Calculated properties

monoclinic Li2SnGeSe4 [Cm] / SevenNet-l3i5 (machine-learned potential) / highest Gamma-point phonon wavenumber of the calculated cell: 308.1 cm⁻¹
orthorhombic BaZnCdO3 [Imm2] / r²SCAN+D3(BJ)-ATM / computed energy band gap: 1.38 eV
monoclinic CdHgZn2Te3Se [Cm] / HSE06 / computed energy band gap: 1.13 eV
orthorhombic CdZn4S4Se [Imm2] / PET-OMat-S (machine-learned potential) / compression modulus: 62 GPa